Calculated properties

## monoclinic ZrO₂ (P21/c), coherent with the (101) plane of the polar phase at -1% biaxial strain, in its own most stable orientation
r2SCAN meta-GGA results
remark: not checked against measurements; the monoclinic phase is strongly distorted
direction-averaged clamped-strain static permittivity: 38.6
static permittivity normal to the film (at fixed strain, with its long axis at about 45° to the film's normal, its twofold axis in the film's plane and the normal within its acute angle): 31.0
⟨ε_∞⟩: 4.84
smallest principal static relative permittivity, strain-clamped: 17.6
ε_2^S (static, ε_1^S ≤ ε_2^S ≤ ε_3^S, principal values): 29.0
largest principal static ε_r at constant strain: 69.1

## polar Pca2₁ phase of Hf₀.₂₅Zr₀.₇₅O₂ with 12.5 cat.% Y and compensating vacancies on 3.12% of O sites, stress-free, one Zr₂₁Hf₇Y₄O₆₂ SQS, monodomain, 1 = long axis, 3 = polarization direction with fluorite as the nonpolar reference
DFT-LDA results
remark: not checked against measurements; a more distorted form of the stress-free polar phase is lower
elastic constant C11: 349 GPa
elastic constant C22: 392 GPa
elastic constant C33: 372 GPa
elastic constant C23: 142 GPa
elastic constant C13: 124 GPa
elastic constant C12: 158 GPa

## gas-phase EI fragmentation pathway YF₂ + e⁻ → YF + F⁺ + 2e⁻
B2GP-PLYP-D3(BJ)//ωB97X-D3(BJ) results
remark: not checked against measurements
0 K thermochemical limit for the reaction: 23.63 eV

## PtAl (P2₁3, no. 198), unsupported nanowire of diameter 0.95 nm with its axis along [100], made, 24-atom Al₁₂Pt₁₂ repeat unit, axial transport at 300 K
PBEsol on rescaled r2SCAN geometries results
remark: not checked against measurements; very sensitive to the Fermi level
ballistic conductance at E − E_F = -0.2 eV: 3.49 G₀
ballistic conductance at E − E_F = -0.1 eV: 1.85 G₀
ballistic conductance at E − E_F = +0.1 eV: 4.88 G₀
ballistic conductance at E − E_F = +0.2 eV: 3.02 G₀